Calculated properties

otherwise Br-covered Si(001)-2×1, reaction BH3(g) → BH2* + H* (dissociative adsorption) at the two atoms of one dimer (bare Si and bare Si), 2.36 nm² cell
functional: HSE06-D3(BJ)//r²SCAN+rVV10 with a ωB97M-V cluster correction
remark: not checked against measurements
overall reaction energy, from the separated reactants to the product: -2.22 eV

scandium trialuminide (Al3Sc) (Pm-3m), unsupported 0.72-nm-thick nanosheet with (110) faces, made, ordered array of 4.2 oxygen adatoms per nm² on the upper face of 5 atomic layers ending in aluminum on both sides
functional: DFT (r2SCAN)
O height above the topmost atom of the film: 0.41 Å
minimum distance between adsorbed O and its nearest Al neighbor: 1.76 Å

pentatitanium trisilicide (Ti5Si3) (P63/mcm), Si antisite on the Ti site (Si_{Ti}), Ti(4d) site
functional: PBEsol + dilute-defect thermodynamics
remark: not checked against measurements
effective E_f of the defect in stoichiometric material at low T: 3.31 eV

amorphous HfO2 between Ti3AlC(001) electrodes, Al atom (bonded to 1 O at 2.01 Å and 8 Ti at 2.74 to 3.12 Å; in the electrode's outer plane) in a stack
functional: DFT (r2SCAN)
remark: one small model of the interface; the stack's own moments are left out
Bader atomic charge QB(Al) in the electronic ground state: -0.55 e

monoclinic HfO2(-111) with hydroxyl coverages of 2.3 OH/nm² (terminal) and 2.3 OH/nm² (bridging), reaction O-H* + MoOCl4 → O-MoOCl3* + HCl (first ligand exchange), cell cross-section 1.31 nm² parallel to the surface
functional: r²SCAN+rVV10
Bader charge on the reacting O atom in the transition state: -1.13 e
Bader charge on the reacting H atom in the transition state: 0.57 e
Bader charge on the reacting Mo atom in the transition state: 2.47 e
Bader charge on the reacting Cl atom in the transition state: -0.58 e

β-trisilicon tetranitride (P63/m), O–C defect pair (O_{i}–C_{Si}), C1 geometry, q = -2
functional: RPBE at r²SCAN's lattice
remark: further local modes may be missing
d(O–C) at the defect: 1.232 Å

non-crystalline Al2SiO5, reaction Si-O + NH3 → Si-NH2 + H-O of one molecule with one Si-O bond, local geometry of one site picked for a low-energy final state: 1.6 Å bond from the attacked Si (4 O ligands) to the leaving O (bound to 1 Si and 1 Al, 156° apart)
functional: PBE0-D3(BJ) on r²SCAN+rVV10 geometries
remark: not checked against measurements; a learned potential made the glass; other bonds change too; the search is unsure in glasses with a metal
relative energy ΔE of the reactant complex (free gas + empty glass = 0): -1.27 eV

a single Rh adatom on Rh(111) with Ta in a quarter of its top layer
functional: RPBE
remark: the same calculation in r2SCAN+rVV10 missed its lab check on metal adatoms; the program warned about an electronic state; the added element's arrangement is assumed
energy change on adsorbing an isolated atom on the surface (negative if bound): -4.421 eV

the aqueous cleavage of the Si-N bond of Si(NH2)2-NH in the ring Si(NH2)2NH(SiH2NH)2 (a cluster model of silicon nitride) by HF, 3 further explicit waters, etchant at 1 mol/L, associative path
functional: ωB97M-V/C-PCM//B3LYP-D4
remark: this method missed its lab check
Gibbs free energy of the fourth intermediate (adduct) relative to the separated reactants at 25 °C: -0.8 kJ/mol
Gibbs free energy change from the separated reactants to the product complex at 25 °C: -78.4 kJ/mol

one Fe atom on substrate-free monolayer 1H-TaS2 with an isolated O_S point defect in the top S sublayer
functional: RPBE on rev-vdW-DF2 geometries
remark: the same calculation in r2SCAN+rVV10 missed its lab check
binding energy at the global-minimum site with respect to the free atom, positive if bound: 3.60 eV
energy of the most strongly bound site measured from the adatom state on the pristine sheet: -0.05 eV

an antiparallel bilayer of HfS2 midway between AbC AcB and AbC BaC stacking, at +2% biaxial strain, sites lettered from the bottom, anions in capitals
functional: rev-vdW-DF2 in Quantum ESPRESSO on VASP's geometries
remark: not checked against measurements; sensitive to the choice of valence shells
energy measured from that of the AbC AcB stacking sequence: 11.93 meV per unit cell

indium monoarsenide (InAs) (P63mc), shear displacement by [0001] across the (10-10) plane, slip between atomic layers separated by 2.49 Å
functional: HSE06 on r²SCAN geometries
remark: not checked against measurements; the cell has little or no gap; the true top may lie between two points
unstable stacking fault energy γ_usf with relaxation only normal to the slip plane: 1285 mJ/m²

one Li atom on free-standing monolayer h-BN with a divacancy
functional: r²SCAN+rVV10
remark: this method missed its lab check
binding energy at the global-minimum site with respect to the free atom, positive if bound: 4.69 eV
energy at the penetration transition state, referenced to the free atom: -4.20 eV
ΔE at the most stable site vs. bulk Li: -3.07 eV
relative energy of the pass-through transition state (zero: Li atom in its bulk): -2.58 eV
energy of the most strongly bound site measured from the adatom state on the pristine sheet: -4.55 eV
transition-state energy for passing through the sheet, relative to an adatom on the pristine sheet: -4.05 eV

reactant complex of the gas-phase ligand exchange Pt(MeCp)(CH3)3 + Al(CH3)2Cl → Pt(MeCp)(CH3)2Cl + Al(CH3)3, singlet state
functional: ωB97X-D3(BJ)
relative entropy at 298 K and 1 bar (vs. separated reactants): -226.3 J/(mol K)
platinum–aluminum interatomic distance for the additional bond joining the reactants: 2.89 Å
MBO of the extra Pt–Al bond between the two reactants: 0.17
total Hirshfeld charge of the reactant 1 fragment: 0.30 e

amorphous 5:1:6 indium-gallium-zinc oxide, In atom (bonded to 6 O; 3.09 Å from the defect) at interstitial H (charge +1; as a hydroxyl; nearest metals Zn at 2.2 Å, Zn at 2.5 Å, In at 2.6 Å, In at 2.7 Å and Ga at 2.9 Å)
functional: DFT (r2SCAN)
remark: not checked against measurements; a learned potential made the glass; without the cell's charged background, about 0.2 eV higher per unit of positive charge; with the core hole its sign may differ
initial-state In 1s core-level binding energy shift relative to the In average in the defect-free film: 0.13 eV
defect-induced initial-state shift in the In 1s binding energy of the same atom: 0.13 eV

layered hexagonal (held flat) GaN with Lu on 8.33% of the cation sites, clamped to the wurtzite phase's (0001) plane at +3% biaxial strain, one quasi-random Ga44Lu4N48 cell
functional: DFT (PBEsol)
remark: not checked against measurements
ΔE relative to the wurtzite film: 354.2 meV per formula unit

gas-phase dissociative ionization e⁻ + AlH(vinyl) → AlH + C2H3⁺ + 2 e⁻
functional: r²SCAN-D4//ωB97X-D3(BJ)
remark: not checked against measurements
thermodynamic energy threshold E_thr at 0 K: 11.21 eV

Ga dangling bond (backed by three N) with added OH near the interface of Al2SiO5 on GaN(0001), at a depth of 0.8 Å in GaN, measured from interface 1 between its Ga face (0001) and Al2SiO5
functional: DFT (r2SCAN)
remark: one site in one model; the site was built around H, so may be tight; a lower structure may be missing; the passivant also bonds to other atoms; not checked against measurements
binding energy of OH at the defect relative to a free OH radical (positive if bound), same charge 0 before and after: 4.33 eV
binding energy (positive if bound) relative to a free OH radical (Fermi level at the VBM of GaN): 2.10 eV
binding energy (positive if bound) relative to a free OH radical (Fermi level at mid-gap of GaN): 3.28 eV
binding energy (positive if bound) relative to a free OH radical (Fermi level at the CBM of GaN): 4.33 eV

the Ir2Si-terminated MnP-type IrSi(101) / 4 atomic planes of hcp Ru(0001) / Ir2Si-terminated MnP-type IrSi(101) junction, listed from the bottom up, matched at 3:12:3 surface cells, strained by up to 2.8%, close-packed rows parallel, the two leads aligned
functional: RPBE
remark: the same calculation in r2SCAN missed its lab check; an idealized interface; a lower structure may exist
Wad of the Ru/upper IrSi interface: 3.12 J/m²

phosphorus at the [1-10] tilt Σ3 (112) symmetric coincidence-site-lattice grain boundary in BCC Mo, area per solute atom of 0.73 nm²
functional: DFT (PBEsol)
remark: only its sign in r2SCAN was checked against measurements
Rice-Wang change in work of separation per solute atom, solute at its most stable site on either fracture surface (negative if embrittling): -1.97 eV

perovskite phase of BaTiO3, space group R3m, zero stress, pseudocubic axes with a ≤ b ≤ c
functional: r²SCAN+rVV10
remark: not checked against measurements; the cell is polar, so this may be a frozen ferroelectric's response
point-charge polarization with formal ionic charges: 23.4 μC/cm²

reaction Ru(acac)2(CO)2(g) + 25 O3(g) → Ru(s) + 12 CO2(g) + 25 O2(g) + 7 H2O(g), acac: acetylacetonate
functional: ωB97M-V with measured sublimation enthalpies
remark: this method missed its lab check
ΔH_298K for the reaction: -101.43 eV

aqueous conversion of C10H15N2O8⁻ (singlet, protonated at amine N ×2 and carboxyl O) to C10H15N2O8⁻ (singlet, closed by a hydrogen bond from an acidic OH to another of its oxygens, protonated at amine N ×2 and carboxyl O), ligand, in any protonation state: ethylenediaminetetraacetate
functional: LC-ωPBE-D3(BJ)/SMD//B3LYP-D4 with no outer waters
remark: not checked against measurements
standard Gibbs free energy change at 25 °C: -1.3 kJ/mol

C in place of one Pd atom in the top plane of the Pd(100) surface, C relaxes off the site
functional: rev-vdW-DF2
vertical offset of C above the highest atoms of the clean substrate: 0.07 Å
deviation of the carbon atom from the regular lattice position: 2.17 Å
closest carbon–palladium contact distance: 1.91 Å
net Bader charge of C: -0.24 e
maximum relaxation distance of any host atom: 0.22 Å

amorphous 4:2:3 indium-gallium-zinc oxide, Ga atom (bonded to 5 O; 2.48 Å from the defect) at interstitial H (charge +1; as a hydroxyl; nearest metals Zn at 2.3 Å, In at 2.4 Å, Ga at 2.5 Å, Zn at 2.7 Å and In at 3.0 Å)
functional: HSE06 on r²SCAN geometries
remark: such values missed their lab check; a learned potential made the glass; includes a lasting rearrangement of the glass
⁷¹Ga C_Q: 14.6 MHz

CH3C(CH2)CH3* → CH3C(CH2)CH2* + H* on the Al-terminated θ-CuAl2(001) surface
functional: r²SCAN+rVV10//rev-vdW-DF2
remark: not checked against measurements
surface reaction energy ΔE, each adsorbate in its own cell: 0.28 eV

a free-standing (001) film of 8 cation layers cut from θ (C2/m) Al2O3, indexed on a 11.8 × 2.9 × 5.6 Å cell, bare
functional: one-shot HSE06 on r²SCAN+rVV10 orbitals and geometries
remark: not checked against measurements
specific surface energy (mean of both faces): 1.90 J/m²
energy relative to the bulk α (corundum, R-3c) phase: 298.7 meV per cation
energy of the crystal that it was cut from relative to the bulk α (corundum, R-3c) phase: 45.1 meV per cation

wurtzite aluminium nitride (P63mc), Mn incorporated on the Al sublattice (Mn_{Al}), RTA at 300 K, q = +2, S = 2/2, n_def = 1×10²⁰ cm⁻³, without phonon–carrier scattering
functional: PBEsol (partly with r²SCAN force constants) + T-matrix and Boltzmann transport
remark: the same calculation in r2SCAN missed its lab check on dopants that give free carriers; the defect's scattering is probably a little low; leaves out scattering by the defect's spin or reorientation
phonon frequency at 50% cumulative lattice thermal conductivity: 3.4 THz
phonon MFP at 50% thermal conductivity accumulation: 490 nm

4H-carborundum, vacancy–Mg defect pair (V_{C}–Mg_{Si}), C on h and Si on k, m = 1 μB at charge -1, m = 0 μB at charge -2, q = -1 in a metastable configuration
functional: DD-r²SCAN
remark: such values missed their lab check
Franck–Condon energy EFC in final charge state -1, from the ground-state geometry of initial charge state -2: 0.48 eV
SHR in charge state -1, from the geometry of charge state -2: 9.8
effective harmonic phonon energy of the q = -1 potential energy curve in the -1/-2 configuration coordinate diagram: 44 meV
Franck–Condon energy EFC in final charge state -2, from the ground-state geometry of initial charge state -1: 0.41 eV
SHR in charge state -2, from the geometry of charge state -1: 8.2
effective harmonic phonon energy of the q = -2 potential energy curve in the -1/-2 configuration coordinate diagram: 43 meV

the gas-phase oxidative addition NiCl2 + HCl → NiHCl3
functional: r²SCAN-D4//ωB97X-D3(BJ)
remark: the same calculation in ωB97M-V missed its lab check on transition metals' reaction enthalpies; a species has a lower, rearranged form
enthalpy of reaction at 298 K: 167.2 kJ/mol

amorphous 1:1:2 indium-gallium-zinc oxide, O atom (neighbours Ga at 1.80 Å (which has 4 O), Zn at 1.96 Å (4 O), Zn at 1.96 Å (4 O)), no defects, quench #2
functional: r²SCAN ΔSCF
remark: not checked against measurements; a learned potential made the glass
O 1s chemical shift in binding energy, referenced to the average of all O sites in the defect-free film: -0.03 eV

Rh_Ta in a-TaB2, mean value over the sites sampled
functional: PBEsol on r²SCAN geometries
remark: not checked against measurements; a learned potential made the glass; some hops differ from the host atom's; sites were chosen for an easy hop of the host's atom
E_bind to an adjacent Ta vacancy (> 0 for attraction): -0.11 eV
ΔQ relative to Ta self-diffusion (ΔEm − Eb, vacancy mechanism, Eb > 0 for attraction): -1.24 eV